α-cristobalite SiO2(101) with 4.9 single silanols per nm², reaction Ge-O-H* + ZnEt2 → Ge-O-ZnEt* + C2H6 (next cycle's ligand exchange; following O-H* + GeCl4 → O-GeCl3* + HCl and then O-GeCl3* + H2O → O-GeCl2(OH)* + HCl and then O-GeCl2(OH)* + H2O → O-GeCl(OH)2* + HCl and then O-GeCl(OH)2* + H2O → O-Ge(OH)3* + HCl; the grafted Ge is bonded to one O of the surface), 1.63 nm² cell by HSE06-D3(BJ)//r2SCAN+rVV10 with a ωB97M-V cluster correction (remark: r2SCAN+rVV10 missed its lab check on barriers; other bonds change too) → ΔE‡_rev (adsorbed products → TS) 2.03 eV